Calculations on yttrium incorporated on the silicon sublattice in 3C-silicon carbide with r2SCAN with HSE06 band edges (remark: a further charge may be stable; this method missed its lab check) yield a q$_{max}$ (stable charge states) of 1 e and a lowest stable net charge of -1 e.
With DFT-HSE06, we obtain for interstitial magnesium in BN (boron nitride) in #216 (remark: a further charge may be stable; a lower state may be missing; this method missed its lab check) a q$_{max}$ (stable charge states) of 2 e and a lowest stable net charge of 0.00 e.
With r2SCAN with HSE06 band edges, we obtain for cerium incorporated on the titanium sublattice in anatase titanium dioxide (remark: the carriers may be the host's own; a charge may not be stable; a further charge may be stable; not checked against measurements) a q$_{max}$ (stable charge states) of 3 e.
With DFT-HSE06, we obtain for silicon incorporated on the tellurium sublattice in rhombohedral antimony telluride in #166 (site 3a, first coordination shell 6 × Sb, average site–Sb distance 3.17 Å) (remark: a further charge may be stable; this method missed its lab check) a q$_{max}$ (stable charge states) of 0.00 e and a lowest stable net charge of -2 e.
Calculations on lanthanum incorporated on the zinc sublattice in sphalerite zinc selenide with r2SCAN with HSE06 band edges (remark: this method missed its lab check) yield a q$_{max}$ (stable charge states) of 1 e and a lowest stable net charge of 0.00 e.
Calculations on Ta on W's site in 2H-WSe2 in P63/mmc with DD-RSH-CAM (remark: this method missed its lab check) yield a q$_{max}$ (stable charge states) of 0.00 e and a lowest stable net charge of -1 e.
With DFT-HSE06, we obtain for titanium incorporated on the indium sublattice in ordered In$_{0.75}$Al$_{0.25}$As in #215 (ordered alloy) (remark: this method missed its lab check) a q$_{max}$ (stable charge states) of 1 e and a lowest stable net charge of 0.00 e.
Calculations on interstitial hydrogen in sinoite (disilicon dinitride oxide) with DFT-HSE06 (remark: a lower state may be missing) yield a q$_{max}$ (stable charge states) of 1 e and a lowest stable net charge of -1 e.
Calculations on potassium incorporated on the molybdenum sublattice in 2H-molybdenum disulfide with r2SCAN+rVV10 with HSE06 band edges (remark: a further charge may be stable) yield a q$_{max}$ (stable charge states) of 0.00 e.
Calculations on nickel incorporated on the gallium sublattice in β-gallium oxide (Wyckoff letter i, multiplicity 4, bonded to 6 O, mean bond length 2.00 Å) with DFT-HSE06 (remark: this method missed its lab check) yield a q$_{max}$ (stable charge states) of 1 e and a lowest stable net charge of -1 e.
With DFT-HSE06, we obtain for interstitial ruthenium in rhombohedral yttrium oxyfluoride (remark: a lower state may be missing; a charge may not be stable; the carriers may be the host's own; this method missed its lab check) a q$_{max}$ (stable charge states) of 5 e.
Calculations on scandium incorporated on the tungsten sublattice in 2H-tungsten disulfide in #194 with r2SCAN+rVV10 with HSE06 band edges (remark: this method missed its lab check) yield a q$_{max}$ (stable charge states) of 0.00 e.
Calculations on phosphorus incorporated on the oxygen sublattice in LiNbO3-type lithium tantalate with DFT-HSE06 (remark: a further charge may be stable; not checked against measurements) yield a q$_{max}$ (stable charge states) of 7 e and a lowest stable net charge of -1 e.
With r2SCAN+rVV10 with HSE06 band edges, we obtain for interstitial copper in wurtzite cadmium sulfide (remark: a lower state may be missing) a q$_{max}$ (stable charge states) of 1 e and a lowest stable net charge of 0.00 e.
With r2SCAN with HSE06 band edges, we obtain for interstitial iron in ZnInGaO$_{4}$ (indium gallium zinc oxide) in #160 (remark: a lower state may be missing; the guest may have taken a host atom's site; a further charge may be stable) a q$_{max}$ (stable charge states) of 3 e.
Calculations on interstitial silicon in zinc blende gallium antimonide in #216 with DD-RSH-CAM (remark: a lower state may be missing; a further charge may be stable; this method missed its lab check) yield a q$_{max}$ (stable charge states) of 2 e.
With r2SCAN with HSE06 band edges, we obtain for interstitial iron in ordered In$_{0.125}$Al$_{0.875}$N in #8 (ordered alloy) (remark: a lower state may be missing) a q$_{max}$ (stable charge states) of 3 e and a lowest stable net charge of 0.00 e.
Calculations on bromine incorporated on the nitrogen sublattice in α-silicon nitride (6c Wyckoff site, 3 Si neighbors, mean distance 1.73 Å) with DFT-HSE06 (remark: a further charge may be stable) yield a q$_{max}$ (stable charge states) of 2 e.
With DD-RSH-CAM, we obtain for bromine incorporated on the selenium sublattice in wurtzite cadmium selenide (remark: this method missed its lab check) a q$_{max}$ (stable charge states) of 1 e and a lowest stable net charge of 0.00 e.
Calculations on La on Si's site in GeSi3 in P-4m2 (an ordered alloy, on the 2g site with 2 Si + 2 Ge neighbours at a mean 2.38 Å) with r2SCAN with HSE06 band edges (remark: this method missed its lab check) yield a q$_{max}$ (stable charge states) of 1 e and a lowest stable net charge of -1 e.
Calculations on interstitial B in wurtzite AlN in P63mc with r2SCAN with HSE06 band edges (remark: a lower state may be missing) yield a q$_{max}$ (stable charge states) of 3 e.
With DFT-HSE06, we obtain for interstitial fluorine in zinc blende Ge$_{0.5}$Si$_{0.5}$ (remark: a lower state may be missing; this method missed its lab check) a q$_{max}$ (stable charge states) of 1 e and a lowest stable net charge of -1 e.
With DFT-HSE06, we obtain for Ag on Sn's site in Zn2SnO4 in P4122 a q$_{max}$ (stable charge states) of 1 e and a lowest stable net charge of -2 e.
Calculations on molybdenum incorporated on the aluminum sublattice in ordered Sc$_{0.125}$Al$_{0.875}$N in #8 (ordered alloy, Wyckoff position 2a, coordinated by 4 N at an average distance of 1.91 Å) with r2SCAN with HSE06 band edges yield a q$_{max}$ (stable charge states) of 3 e.